Simulation summary

Formula	Functional	Result
P63/mmc Zr(10-10) on R3m NiS(11-20)	r²SCAN+rVV10	work of separation 4.08 J/m2; minimum interfacial distance 2.40 Å; contact potential across the interface -1.84 eV
boron phosphide (110) on indium arsenide (110), coincidence cell 2	r²SCAN+rVV10	work of separation 1.07 J/m2; minimum interfacial distance 2.10 Å; interfacial dipole energy 0.846 eV